With r²SCAN, we obtain for Be₂GeSiAsP₃ in P1 a bulk modulus K of 92 GPa.